Simulation summary

F-terminated Si(100)-(2×1) (one F per dimer atom), etch step (*Si)2(*SiF)SiF + HF(g) → (*Si)2SiF2 + *SiHF (HF breaking the Si-Si dimer bond; biaxially strained by +2%), 1.23 nm² supercell
functional: transition-state theory on RPBE//r2SCAN+rVV10
remark: r2SCAN+rVV10 missed its lab check on barriers
log₁₀ of the barrier-crossing rate (s⁻¹ per free site) from the gas phase at 25 °C and 1 Torr: -21.2
log₁₀ of the barrier-crossing rate (s⁻¹ per free site) from the gas phase at 250 °C and 1 Torr: -10.7
log₁₀ of the barrier-crossing rate (s⁻¹ per free site) from the gas phase at 600 °C and 1 Torr: -5.1

hydroxylated (101) face of α-cristobalite (SiO₂) bearing 4.9 Q³ silanols per nm², etch step (*O)2SiF2 + H2(g) → (*O)SiHF2 + *OH (H2 breaking the Si-O back bond; once the site has reacted with 1 HF), 1.63 nm² supercell
functional: transition-state theory on HSE06-D3(BJ)//r2SCAN+rVV10 with a CCSD(T) cluster correction
remark: r2SCAN+rVV10 missed its lab check on barriers
log₁₀ of the barrier-crossing rate (s⁻¹ per free site) from the gas phase at 25 °C and 1 Torr: -40.3
log₁₀ of the barrier-crossing rate (s⁻¹ per free site) from the gas phase at 250 °C and 1 Torr: -21.7
log₁₀ of the barrier-crossing rate (s⁻¹ per free site) from the gas phase at 600 °C and 1 Torr: -11.8